As measured, SnO (P4/nmm) has an electron affinity of 3.8 eV (printed film about 4 nm thick, UPS). Calculations on a 2D sheet of α-SnO (2-layer) with LDA yield an E_vac − E_CBM of 3.95 eV. With PBEsol, we obtain for ordered Ge0.25Si0.75(11-20) (R3m) (d_slab = 11.6 Å, hydrogen termination) an E_vac − E_CBM of 3.71 eV. With HSE06@PBE, we obtain for a (010)-oriented film of BaSnS2 (≈12 Å thick, Ba → Pb substitution at the outermost Ba sites) an E_vac − E_CBM of 2.90 eV. Calculations on NaLiSiH6(110) (F-43m) (5.0 Å slab) with PBE yield an E_vac − E_CBM of 2.74 eV. With WC, we obtain for the (100) surface of MnVO4 (Pmn21) (5.7 Å film) an E_vac − E_CBM of 5.28 eV. With PBE, we obtain for the (001) surface of AlTaO4 (C2/m) (6.2 Å film) an E_vac − E_CBM of 2.45 eV. Calculations on ordered Sn0.5Ge0.5Se(11-20) (R3m) (8.2 Å slab) with HSE06@PBE yield an E_vac − E_CBM of 3.78 eV. Calculations on the (010) surface of marcasite-type FeP2 (Pnnm) (16.9 Å film) with r²SCAN+rVV10 (remark: doubtful) yield an E_vac − E_CBM of 5.26 eV. Calculations on a sheet of Sb4S3Se3 (P2/m) (1 layer) with PBE+D3 yield an E_vac − E_CBM of 4.95 eV. Calculations on a 2D sheet of BiSbSe3 (R3m) (layer number N = 1) with PBE+D3 (remark: doubtful) yield an E_vac − E_CBM of 4.89 eV. Calculations on the (010) surface of Ga4AlPAs4 (Cm) (6.0 Å film) with PBEsol yield an E_vac − E_CBM of 4.97 eV. With r2SCAN, we obtain for SnWO4(110) (I4_1md) (9.5 Å slab) an E_vac − E_CBM of 4.21 eV. Calculations on the (111) surface of vacancy-ordered double perovskite Cs2SnBr6 (Fm-3m) (12.5 Å film) with PBE+D3 yield an E_vac − E_CBM of 4.59 eV. With SCAN, we obtain for the (010) surface of monoclinic NaOH (P21/m) (6.8 Å film) an E_vac − E_CBM of 1.17 eV. Calculations on CaZn2AsSb(11-20) (P3m1) (6.4 Å slab) with r2SCAN yield an E_vac − E_CBM of 3.43 eV. As measured, Bi2Te3 (R-3m) has an electron affinity of 5.2 eV. With HSE06, we obtain for a 2D sheet of Bi2Te3 (R-3m) (layer number N = 1) an E_vac − E_CBM of 4.22 eV.